compound & space group & theory & valence band maximum below the vacuum level [eV] \\
\hline
Sr$_2$NiNbO$_6$(121) slab & I4/m, no. 87 & DFT-r2SCAN & 5.23 \\